{"compound": "3C-silicon carbide", "space_group": "F-43m", "system": "(110)-plane biaxial strain: +4.5%, cell clamped out of plane", "method": "RPBE", "average electron effective mass [m₀]": 0.31, "measured": "unstrained SiC (zincblende, F-43m): electron mass 0.31 m_e"}
{"compound": "2H-silver cobalt oxide", "space_group": "P63/mmc", "method": "PBEsol", "remark": "doubtful: the gap is so narrow that the bands may be inverted", "average electron effective mass [m₀]": 0.49}
{"compound": "zinc-blende BP", "space_group": "F-43m", "system": "+2.4% biaxial strain in the (001) plane", "method": "PBEsol+D3(BJ)", "average electron effective mass [m₀]": 0.31, "measured": "unstrained BP (zincblende, F-43m): electron mass 0.67 m_e (300 K)"}
{"compound": "KMgP", "space_group": "P4/nmm", "method": "LDA (VWN)", "average electron effective mass [m₀]": 0.19}
{"compound": "GaAl2BN4", "space_group": "I-42m", "system": "-0.8% biaxial strain in the (100) plane", "method": "PBEsol", "average electron effective mass [m₀]": 0.38}
{"compound": "antifluorite K2Se", "space_group": "Fm-3m", "method": "PBE", "average electron effective mass [m₀]": 0.32}
{"compound": "ferroelectric lithium niobate", "system": "at 16 gigapascals", "method": "PBEsol", "average electron effective mass [m₀]": 1.07}
{"compound": "Al1 Ga2 P2 Sb1", "space_group": "I-4m2", "system": "in the Ga2AlP2As lattice", "method": "LDA", "average electron effective mass [m₀]": 0.16}